DFT results

[r²SCAN+U] cesium uranium tungsten oxide (CsUWO₆) [Imma]: electron mass (along a) = 0.62 m_e, electron mass (along c) = 1.2 m_e, electron mass (along b) = 2.2 m_e
[DFT-r2SCAN] potassium lithium zinc selenide (KLiZnSe₂) [I4̄m2]: electron mass (in the ab plane) = 0.22 m_e, electron mass (along c) = 0.26 m_e